Calculated properties

We ran r2SCAN+D3(BJ) on Zn2Zr6P (P-62m) and found that its volume is 20 Å³ per atom.
When La2AsSe (P4/mmm) is calculated with r2SCAN meta-GGA, the density of states within about 0.2 eV of the Fermi level is 0.386 states/eV per atom, the mean Fermi velocity is 6.748 10⁵ m/s, the shear modulus (Hill average) is 42.03 GPa, the Young's modulus (Hill average) is 105.8 GPa, the elastic constant C11 is 126.1 GPa and the elastic constant C12 is 70.71 GPa.
When MnTlAl2 (I4/mmm) is calculated with HISS (remark: not the ground state), the density of states within about 0.2 eV of the Fermi level is 0.381 states/eV per atom, the spin polarisation near the Fermi level is -18.85 % and the largest spin moment on one atom is 4.495 μB.
When Ti2Zr3Zn (P4/mmm) is calculated with r2SCAN meta-GGA, the resistivity times mean free path, ρλ (along c) is 17.75 10⁻¹⁶ Ω m².
When InScSb2Te6 (R3m) is calculated with DFT-LDA, the formation energy is -0.4 eV per atom.
When SnInAgHf (Pmmm) is calculated with r2SCAN+SOC, the density of states within about 0.2 eV of the Fermi level is 0.378 states/eV per atom and the mean Fermi velocity is 6.577 10⁵ m/s.
When GaAlCa2Sb2O10 (C2) is calculated with DFT (PBEsol), the lowest optical phonon at the zone centre (negative if imaginary) is 49.16 cm⁻¹, the mean electronic relative permittivity is 3.693 and the long-wavelength refractive index (mean over directions) is 1.922.
When MgZr3P (Pm-3m) is calculated with DFT-LDA, the Poisson's ratio (Hill average) is 0.278, the longitudinal speed of sound in a polycrystal is 6.065 km/s, the transverse speed of sound in a polycrystal is 3.363 km/s and the elastic Debye temperature is 394.5 K.
We ran DFT-LDA on ordered HgS0.5Se0.5 (P6_3mc) (remark: doubtful: it includes the strain energy of another functional's geometry) and found that its formation energy is -0.2 eV per atom.
When IrPbKH6 (P3m1) is calculated with mBJ, the electron effective mass is 0.83 electron masses.
When AuRbCsP (Ama2) is calculated with r2SCAN meta-GGA, the volume is 33 Å³ per atom.
When InPdMg2 (P4/mmm) is calculated with DFT (PBEsol), the bulk modulus is 75 GPa.